PET-OMat-S (machine-learned potential) predicts that Cd5Se4Te (R3m) has a frequency of the lowest Γ-point optical mode (negative values denote imaginary frequencies) of 22.16 cm⁻¹. r2SCAN predicts that Fr2RhF5 (P4/mmm) (-2% biaxial strain in the (001) plane) has a frequency of the lowest Γ-point optical mode (negative values denote imaginary frequencies) of 46.05 cm⁻¹.